Calculated properties

r²SCAN run on amorphous Ga-Zn oxide (Ga:Zn = 1:5), Zn atom (bonded to 4 O; 3.22 Å from the defect) at an O vacancy holding one H (charge +1; as H on metal; the missing O was bonded to 1 Ga and 2 Zn; nearest metals Zn at 1.7 Å, Zn at 1.9 Å, Ga at 2.4 Å, Zn at 2.8 Å and Zn at 2.8 Å) (remark: such values missed their lab check; a learned potential made the glass) finished: quadrupole coupling C_Q of ⁶⁷Zn = -7.8 MHz, field-gradient asymmetry η = 0.57
r²SCAN+rVV10//rev-vdW-DF2 run on reaction MoO2(acac)2* + O* → MoO2(CH3C(O)CHC(CH2)O)(acac)* + OH* on Mo(321) precovered with 7.8 O per nm², 1.67 nm² cell, acac: acetylacetonate (remark: the same calculation in rev-vdW-DF2 missed its lab check on clean surfaces' barriers; the layer rearranges into a higher form than its reference, and a lower one may exist; no saddle, and the path may rise further) finished: energy of the proposed path's top above the separately adsorbed reactants = 1.44 eV
optB86b-vdW on r²SCAN geometries run on ZrC [Fm-3m, no. 225], potassium diffusion via vacancies, substitutional on the Zr site, paired with V_Zr (remark: the same calculation in r2SCAN missed its lab check; a lower path may be missing) finished: activation energy of diffusion at a fixed vacancy concentration = 0.43 eV
PBEsol ΔSCF on r²SCAN geometries run on m-HfO2, calcium–lithium complex (Ca_Hf–Li_i), charge -1, atom: Ca with 7 O at 2.22 to 2.41 Å and 1 Li at 2.33 Å, part of the defect (remark: such values missed their lab check, which had only other elements) finished: core-level Ca 2p binding-energy shift (relative to Ca on Hf's site at charge -2) = 0.20 eV